First-principles data

Task: estimate the SevenNet-l3i5 (machine-learned potential) result for a neutral vacancy on the indium sublattice (VIn) (site 6 of 6) in In₆P₅Sb (P1) (36-atom supercell, elemental reference states).
Answer: formation energy E_f 2.65 eV

Q: What does SevenNet-l3i5 (machine-learned potential) give for a neutral vacancy on the silicon sublattice (VSi) (site 2 of 2) in GeO₈Si₃ (C2) (24-atom supercell, elemental reference states)?
A: The formation energy E_f is 15.76 eV.

Q: What does PBEsol give for a neutral vacancy on the sulfur sublattice (VS) in La₂O₂S (C2/m) (+1.2% biaxial (10-10) strain, 30-atom supercell, elemental reference states)?
A: The formation energy E_f is 4.91 eV.

Q: What does rev-vdW-DF2 give for a neutral germanium-on-antimony antisite (GeSb) (site 2 of 2) in GeS₄Sb₂ (R3m) (28-atom supercell, elemental reference states)?
A: The formation energy E_f is -0.12 eV.

Q: What does PBE give for a neutral vacancy on the nitrogen sublattice (VN) in Cu₂FN (P-4m2) (32-atom supercell, elemental reference states)?
A: The formation energy E_f is -1.56 eV.

Task: estimate the r2SCAN+rVV10 result for a neutral W-on-Mo antisite (next to 6 S) in MoWS3Se (P3m1) (36-atom cell, from the pure elements) (remark: doubtful: it includes the strain energy of another functional's geometry).
Answer: formation energy E_f 0.25 eV

Task: estimate the PBEsol result for a neutral vacancy on the antimony sublattice (VSb) (site 2 of 2) in AsGa₄PSb₂ (P1) (32-atom supercell, elemental reference states).
Answer: formation energy E_f 1.95 eV

Q: What does PET-OMat-S (machine-learned potential) give for a neutral vacancy on the tellurium sublattice (VTe) in Te₄Ti₅ (I4/m) (27-atom host supercell, Te-rich regime)?
A: The formation energy E_f is 3.61 eV.

Task: estimate the PBE+D3(BJ) result for a neutral zirconium-on-tantalum antisite (ZrTa) (site 2 of 2) in HfS₈Ta₂Zr (P2/m) (24-atom supercell, elemental reference states).
Answer: formation energy E_f -1.42 eV

Q: What does PW91 give for a neutral vacancy on the silver sublattice (VAg) in AgCuIn₂Se₄ (I-4) (32-atom supercell, elemental reference states) (remark: doubtful: it includes the strain energy of another functional's geometry)?
A: The formation energy E_f is 0.42 eV.

Q: What does LDA give for a neutral vacancy on the oxygen sublattice (VO) in GeHfO₄ (I4₁/a) (24-atom supercell, elemental reference states) (remark: doubtful: it includes the strain energy of another functional's geometry)?
A: The formation energy E_f is 4.61 eV.

Task: estimate the LAK result for a neutral vacancy on the beryllium sublattice (VBe) (14-fold site) in Be₁₂Ti (I4/mmm) (52-atom host supercell, Be-rich regime) (remark: doubtful: it includes the strain energy of another functional's geometry).
Answer: formation energy E_f 1.69 eV

Task: estimate the PET-OMat-S (machine-learned potential) result for a neutral Pt interstitial in CaZrPt6 (P4/mmm) (32-atom cell, from the pure elements).
Answer: formation energy E_f 3.14 eV

Task: estimate the r2SCAN result for a neutral native oxygen interstitial (Oᵢ) in AsCuO₆Sr₂ (Fm-3m) (40-atom supercell, elemental reference states) (remark: doubtful: it includes the strain energy of another functional's geometry).
Answer: formation energy E_f 3.43 eV

Task: estimate the LDA result for a neutral silicon-on-germanium antisite (SiGe) in GeO₄Si (C222₁) (24-atom supercell, elemental reference states) (remark: doubtful: it includes the strain energy of another functional's geometry).
Answer: formation energy E_f -3.83 eV

Q: What does PET-MAD-S 1.6 (machine-learned potential) give for a neutral tin-on-germanium antisite (SnGe) (site 1 of 3) in Ge₃SeSnTe₃ (P1) (biaxial ε_∥ = -1%, (001) plane in the ordered lattice's basis, cell size 32 atoms, μ_i at pure-element values)?
A: The formation energy E_f is -0.37 eV.

Q: What does r2SCAN+D4 give for a neutral vacancy on the potassium sublattice (VK) in As₂KMg₂Na (P4mm) (24-atom supercell, elemental reference states) (remark: doubtful: it includes the strain energy of another functional's geometry)?
A: The formation energy E_f is 2.18 eV.

Q: What does PBE give for a neutral vacancy on the sodium sublattice (VNa) (12-fold site) in InNa₃O₂ (Pmmm) (24-atom supercell, elemental reference states)?
A: The formation energy E_f is 1.48 eV.

Q: What does LDA give for a neutral vacancy on the tellurium sublattice (VTe) (next to 3 Ti) in S₂SnTe₂Ti (P3m1) (24-atom supercell, elemental reference states)?
A: The formation energy E_f is 2.24 eV.

Task: estimate the PET-OMat-S (machine-learned potential) result for a neutral vacancy on the aluminum sublattice (VAl) in AlInPSb (Pmm2) (32-atom supercell, elemental reference states).
Answer: formation energy E_f 2.40 eV

Q: What does LDA give for a neutral vacancy on the lead sublattice (VPb) in β-OPb (32-atom host supercell, Pb-rich regime) (remark: doubtful: it includes the strain energy of another functional's geometry)?
A: The formation energy E_f is 3.66 eV.

Task: estimate the PET-OMat-S (machine-learned potential) result for a neutral W vacancy (site 1 of 3) in W3MoSe8 (Pmm2) (24-atom cell, from the pure elements) (remark: doubtful: it includes the strain energy of another functional's geometry).
Answer: formation energy E_f 4.11 eV

Q: What does PET-OMat-S (machine-learned potential) give for a neutral Ge vacancy (site 3 of 3) in SnSi3CGe3 (R3m) (32-atom cell, from the pure elements)?
A: The formation energy E_f is 3.01 eV.

Q: What does LDA give for a neutral vacancy on the gallium sublattice (VGa) in AlGaN₂ (P3m1) (36-atom supercell, elemental reference states)?
A: The formation energy E_f is 8.16 eV.